Simulation summary

compound, system, method, remark, result
amorphous InGaZnO_x (In/Ga/Zn molar ratio 3/2/1), "O atom (bonded to 2 In and 1 Zn at 1.90 to 2.10 Å), pristine, quenched model 6", HSE06 on r2SCAN geometries, such values missed their lab check; a learned potential made the glass, ¹⁷O NMR quadrupolar coupling parameter C_Q 4.71 MHz
amorphous InGaZnO_x (In/Ga/Zn molar ratio 1/3/6), "Zn atom (bonded to 4 O; 2.61 Å from the defect) at interstitial H (charge +1; as a hydroxyl; nearest metals Zn at 2.4 Å, Zn at 2.4 Å, Zn at 2.5 Å, Ga at 2.6 Å and Zn at 2.6 Å)", r²SCAN, "such values missed their lab check; a learned potential made the glass; the sign means little, as η is near 1", electric quadrupole interaction constant C_Q(⁶⁷Zn) 21.7 MHz; quadrupole asymmetry parameter η 0.92
4H-SiC, "vacancy–nitrogen complex (v_C–N_C), on a hexagonal C lattice site and a quasi-cubic C lattice site, respectively, total spin moment 1 μB in the 0 charge state and 0 μB in the -1 charge state", HSE06, -, offset ΔQ of the potential energy curve minima for charge states 0 and -1 1.21 amu^½ Å; largest atomic displacement between the 0 and -1 charge states 0.17 Å
H₂ on GaN(0001) terminated by a 3:1 mix of OH and H₂O on the top Ga atoms, "not dissociated, surface concentration 0.95E14 cm-2", r2SCAN+rVV10, "the slab has an unscreened polarization field; the surface is metastable, as it has a lower form", surface deformation energy 0.00 eV; ΔE_def of the adsorbate 0.00 eV; adsorbate-surface interaction energy relative to the deformed fragments -0.07 eV; dispersion component of the adsorption energy from the nonlocal correlation functional -0.03 eV; change in zero-point energy upon adsorption 0.06 eV; largest harmonic wavenumber of the adsorbed species 4357 cm^-1
"a rearranged form of fluorinated hexagonal La2O3(0001), with F, after replacing 0.8 O per nm² by 2 F each", 1.20 nm² cell, r2SCAN+rVV10, -, average net charge from Bader analysis per added F atom coordinated by 4 La and located over 0.6 Å lower than at least one of them -0.81 e; average F-La bond length for added F bonded to 4 La (at least one of them more than 0.6 Å above the F) 2.560 Å
hafnon (HfSiO₄), "cobalt on the hafnium site, M_tot = 5 μ_B at q = 0, M_tot = 4 μ_B at q = -1", r²SCAN, this method missed its lab check, (0/1-) defect level above the top of the valence band 0.67 eV; (0/1-) defect level below the bottom of the conduction band 5.32 eV
amorphous Ga-Zn oxide (Ga:Zn = 1:2), "O atom (bonded to 1 Ga and 3 Zn at 1.91 to 2.12 Å), defect-free, quenched sample 7", r²SCAN, such values missed their lab check; a learned potential made the glass, ¹⁷O NMR quadrupolar coupling parameter C_Q -3.54 MHz; quadrupole asymmetry parameter η 0.35
protonolysis reaction SiCl₂(OCH₃)₂(g) + CH₃OH(g) → SiCl(OCH₃)₃(g) + HCl(g), -, transition-state theory with Eckart tunneling on ωB97M-V//ωB97X-D3(BJ), "this method missed its lab check on rates; part of the path wasn't followed, so the barrier may be higher", log₁₀ of the rate coefficient in cm³ molecule⁻¹ s⁻¹ at 100 °C in the high-pressure limit -23.4; log₁₀ of the rate coefficient in cm³ molecule⁻¹ s⁻¹ at 200 °C in the high-pressure limit -21.6; log₁₀ of the rate coefficient in cm³ molecule⁻¹ s⁻¹ at 300 °C in the high-pressure limit -20.3; log₁₀ of the rate coefficient in cm³ molecule⁻¹ s⁻¹ at 400 °C in the high-pressure limit -19.5
V_O–F complex near the a-ZrO₂/a-Al₂O₃ interface, "within non-crystalline Al₂O₃, 5.2 Å from interface no. 1", TASK, one site in one model; one charge is only metastable; the glass itself may hold the carrier; a nearby site is lower; a lower state of another sort isn't counted; the same calculation in HSE06 missed its lab check, +2/+1 trap level above the valence band edge of amorphous ZrO₂ -0.85 eV
wurtzite ZnO containing 25 at.% calcium relative to total cations, "(0001) thin film under -2% biaxial strain, one quasirandom Zn₃₆Ca₁₂O₄₈ supercell", r²SCAN, the same calculation in r2SCAN+rVV10 missed its lab check, ion-clamped dielectric constant perpendicular to c 3.88; high-frequency dielectric constant parallel to the c axis 3.95
amorphous InGaZnO_x (In/Ga/Zn molar ratio 2/1/3), "O atom (bonded to 1 In and 3 Zn at 1.99 to 2.16 Å), pristine, quenched model 6", r²SCAN, such values missed their lab check; a learned potential made the glass, ¹⁷O NMR quadrupolar coupling parameter C_Q 2.87 MHz; quadrupole asymmetry parameter η 0.68
amorphous InGaZnO_x (In/Ga/Zn molar ratio 10/1/1), "In atom (bonded to 6 O; 3.44 Å from the defect) at an O vacancy holding one H (charge -1; as H on metal; the missing O was bonded to 3 In and 1 Zn; nearest metals In at 2.1 Å, In at 2.1 Å, Zn at 2.2 Å, In at 2.6 Å and Zn at 3.7 Å)", r²SCAN, "such values missed their lab check, which had only other elements; a learned potential made the glass; it may ionize in a larger cell; metals trap two of the electrons, and in HSE06 such forms are almost never as stable as charge +1", ¹¹⁵In C_Q 154 MHz; quadrupole asymmetry parameter η 0.36